Calculated properties

When a surface Hf atom (bonded to 6 O, and to O of the adsorbate; 1.2 Å below the adsorbate-free surface's top heavy atom) beside reacted tBuOH (split into C4H9O (on Hf) and H (on O)) on bare monoclinic HfO2(-111) (coverage 0.76 per nm²) is calculated with PBEsol ΔSCF on r2SCAN+rVV10 geometries (remark: its lab check passed, but had no case like this; its calibration, in a metal, may not carry over; other products may be lower; less sure for a transition metal in a compound), the Hf 4f7/2 BE (vs. E_vac of the adsorbate-free surface, one-point calibration to experiment) is 20.87 eV.